First-principles data

According to r2SCAN+D3(BJ), cubic ordered Sr0.75Ca0.25Se (Pm-3m) (remark: doubtful: it includes the strain energy of another functional's geometry) has an energy of mixing from SrSe and CaSe in the Fm-3m structure of 20.05 meV/atom.